First-principles data

crystal & symmetry & method & lowest optical phonon at the zone centre (negative if imaginary) [cm⁻¹] \\
\hline
Sc₃In₃HfSe₈ & R3̄m, no. 166 & PBEsol & 36.35 \\